compound & space group & system & functional & remark & result \\
\hline
ThRhSb & F-43m & (110) surface, 9.4 Å film & HSEsol & - & calculated lowest direct band-gap energy E$_{dir}$ 0.766 eV \\
monoclinic Ti$_{2}$Se$_{5}$S & Pm, monoclinic & - & HSE06+D3 & - & mean nearest-neighbour distance of S 2.175 Å; mean nearest-neighbour distance of Se 2.386 Å \\
rhombohedral PbBi$_{2}$Po$_{4}$ & R-3m, rhombohedral & freestanding sheet, 2-layer slab & rVV10 & doubtful: the gap is so narrow that the bands may be inverted & electron band mass 0.04 m₀ \\
monoclinic Cd$_{2}$Ge$_{2}$P$_{3}$As & C2, monoclinic & - & GGA-PBEsol & - & Debye characteristic temperature from elastic data 312.1 K \\
tetragonal Ca$_{2}$ZrPd$_{9}$ & P4/mmm, tetragonal & - & r2SCAN meta-GGA & - & length of lattice vector a 4.057 Å; cell parameter along the c axis 12.20 Å \\
trigonal RbCrSe$_{2}$ (11-20) & P-3m1, trigonal & 7.6 Å slab & r2SCAN meta-GGA & - & surface energy γ 0.46 J m⁻² \\
cubic CoV (110) & Pm-3m, cubic & 8.1 Å slab & GGA-PBEsol & - & density of states N(E) averaged over approximately E$_{F}$ ± 0.2 eV 1.102 states/eV per atom; spin polarization ratio near the Fermi energy 34.88 %; max. atomic spin moment m$_{s}$ 1.208 μ_B \\
tetragonal MoPtPdNi & P4mm, tetragonal & - & GGA-PBEsol & - & V/N 13.7 Å³/atom \\
hexagonal LaPdIn & P-62m, hexagonal & - & HSE06 hybrid DFT & doubtful: it includes the strain energy of another functional's geometry & formation energy -0.97 eV/atom \\
MnCr2SnO6 & R3 & - & r2SCAN+rVV10 & - & max. atomic spin moment m$_{s}$ 4.255 μ_B \\
NiSbO2 & C2221 & neutral Sb vacancy, 32-atom cell & r2SCAN meta-GGA & - & total spin moment per cell 11 μ_B; max. atomic spin moment m$_{s}$ 1.522 μ_B \\
tetragonal Mg$_{7}$ScRh$_{2}$Ag$_{6}$ & I4mm, tetragonal & - & r2SCAN meta-GGA & - & formation energy -0.35 eV/atom \\
tetragonal FeCoHfSi$_{2}$ (100) & I-4m2, tetragonal & 7.5 Å slab & HSE06 hybrid DFT & - & calculated E$_{g}$ 0.00 eV \\
Fe3CoNi6 & P21/m & (010) surface, 8.0 Å film & HSE06 hybrid DFT & - & density of states N(E) averaged over approximately E$_{F}$ ± 0.2 eV 0.209 states/eV per atom; spin polarization ratio near the Fermi energy 17.82 %; max. atomic spin moment m$_{s}$ 3.479 μ_B \\
tetragonal Hf$_{2}$FeIr$_{2}$CoGa$_{2}$ & P-4m2, tetragonal & neutral Ga-on-Fe antisite defect, 32 atoms per supercell & r2SCAN meta-GGA & doubtful & density of states N(E) averaged over approximately E$_{F}$ ± 0.4 eV 0.367 states/eV per atom; spin polarization ratio near the Fermi energy 26.82 %; total spin moment per cell 2.122 μ_B; max. atomic spin moment m$_{s}$ 2.126 μ_B \\
FeSi-type PtAl & - & - & HSE03+SOC & - & density of states N(E) averaged over approximately E$_{F}$ ± 0.4 eV 0.192 states/eV per atom \\